| Crystal | Symmetry | Method | Volume [Å³ per atom] |
|---|---|---|---|
| tetragonal LaIr$_2$GaGe | P4/nmm, tetragonal | PBEsol | 18 |